DFT results

w-AlN, pair made of a gallium dopant on an aluminum site and a magnesium dopant on an aluminum site (GaAl–MgAl), charge 0, spin 1/2, about Cs symmetry, nucleus: Al with 4 N at 1.88 to 1.89 Å, 2.89 Å from the atom with the most spin
functional: DD-PBE0 on HSE06 geometries
remark: the isotropic part lacks core polarization
isotropic component of the aluminum-27 hyperfine interaction: 4.32 MHz
²⁷Al anisotropic hyperfine constant b (A∥ = a + 2b): 0.42 MHz